DFT results

amorphous InGaZnO4 (cooled at 3 K/ps), O atom (bonded to 1 In, 1 Ga and 1 Zn at 1.82 to 2.08 Å), defect-free, quenched sample 8 by r2SCAN with semicore states (remark: such values missed their lab check; a learned potential made the glass) -> quadrupole coupling C_Q of ¹⁷O 5.58 MHz